DFT results

Within PBEsol on HSE06 geometries, a Mn-for-Al substitution in alpha-Al₂O₃ (R3̄c, no. 167) (charge -1, spin 5/2, about C3 symmetry, nucleus: Mn with 6 O at 1.99 to 2.21 Å, part of the defect and with the most spin) (remark: not checked against measurements) is found to have a quadrupole coupling eQVzz/h of ⁵⁵Mn of 30.1 MHz.
The Mn-Zn pair (Mn_Ga–Zn_Ga) in wurtzite GaN (charge 0, spin 3/2, about Cs symmetry, nucleus: Mn with 4 N at 1.81 to 1.94 Å, part of the defect and with the most spin) was studied in HSE06 (remark: not checked against measurements), where its quadrupole coupling eQVzz/h of ⁵⁵Mn equals 73.6 MHz and its field-gradient asymmetry η equals 0.78.